Computed values

HISS+SOC gives GaAl₃N₃As (P3m1, no. 156) an average DOS within approximately ±0.2 eV of the Fermi level of 0.093 states/eV per atom.